[r²SCAN] a-InGaZnO₄ obtained at a quenching rate of 3 K ps⁻¹, Zn atom (bonded to 4 O; 3.71 Å from the defect) at an O vacancy (charge 0; the missing O was bonded to 3 In and 1 Zn; nearest metals In at 1.4 Å, In at 2.0 Å, In at 2.7 Å, Zn at 2.7 Å and Ga at 3.1 Å) (remark: not checked against measurements; a learned potential made the glass; it may ionize in a larger cell; with the core hole its sign may differ): initial-state Zn 1s binding-energy shift (relative to its element's mean in the defect-free film) = 0.26 eV, initial-state Zn 1s binding-energy shift (relative to the same atom without the defect) = 0.08 eV